{"compound": "amorphous In-Zn oxide (In:Zn = 1:5)", "system": "Zn atom (bonded to 4 O at 1.94 to 2.03 Å) (the 2nd highest in coupling of 3 such), defect-free, quenched sample 6", "method": "r²SCAN with semicore states", "remark": "such values missed their lab check; a learned potential made the glass", "QCC C_Q for Zn-67 [MHz]": 14.9}
{"compound": "indium zinc oxide (amorphous, 1 In per 1 Zn)", "system": "Zn atom (bonded to 4 O; 3.45 Å from the defect) at interstitial H (charge +1; as a hydroxyl; nearest metals In at 2.6 Å, In at 2.7 Å, In at 2.7 Å, In at 2.8 Å and In at 2.9 Å)", "method": "r2SCAN", "remark": "such values missed their lab check; a learned potential made the glass", "QCC C_Q for Zn-67 [MHz]": 17.7, "η (EFG)": 0.82}
{"compound": "gallium zinc oxide (amorphous, 1 Ga per 2 Zn)", "system": "Zn atom (bonded to 4 O; 3.88 Å from the defect) at interstitial H (charge -1; as H on metal; nearest metals Ga at 1.6 Å, Zn at 2.9 Å, Zn at 3.1 Å, Ga at 3.2 Å and Zn at 3.4 Å)", "method": "r2SCAN", "remark": "such values missed their lab check; a learned potential made the glass; usually not the lowest form at this charge", "QCC C_Q for Zn-67 [MHz]": 17.6, "η (EFG)": 0.80}
{"compound": "amorphous Ga-Zn oxide (Ga:Zn = 1:5)", "system": "Zn atom (bonded to 4 O; 2.28 Å from the defect) at an O vacancy holding one H (charge +1; as H on metal; the missing O was bonded to 5 Zn; nearest metals Zn at 1.9 Å, Zn at 2.3 Å, Zn at 2.3 Å, Zn at 2.4 Å and Zn at 2.7 Å)", "method": "LAK on r²SCAN geometries", "remark": "such values missed their lab check; a learned potential made the glass", "QCC C_Q for Zn-67 [MHz]": 14.7}